{"formula": "CO on amorphous HfO2 with 6.7 OH/nm²", "case": "adsorbed as the whole molecule, 0.84 per square nanometre", "xc": "RPBE-D3//r2SCAN+rVV10", "remark": "not checked against measurements; one small patch, and a learned potential made the glass", "E_ads (negative for stable adsorption) [eV]": -0.32}
{"formula": "Ta(NMe2)5 adsorbed on Ge(100)-(2×1), with one Cl on each dimer atom", "case": "adsorbed as the whole molecule, 0.78 per square nanometre", "xc": "rev-vdW-DF2//r2SCAN+rVV10", "remark": "not checked against measurements; the gap nearly closes, so it's sensitive to the cell and method", "E_ads (negative for stable adsorption) [eV]": -0.73}
{"formula": "pyridine adsorbed on amorphous Al2O3 with 7.2 OH per nm²", "case": "adsorbed as the whole molecule, 0.90 per square nanometre", "xc": "ωB97M-V//r2SCAN+rVV10", "remark": "not checked against measurements; one small patch, and a learned potential made the glass; the surface is metastable, as it has a lower form", "E_ads (negative for stable adsorption) [eV]": -1.48}
{"formula": "NH3 adsorbed on the clean Pt(111) surface", "case": "adsorbed as the whole molecule, 0.94 per square nanometre", "xc": "r2SCAN+rVV10", "remark": "this method missed its lab check", "E_ads (negative for stable adsorption) [eV]": -1.31}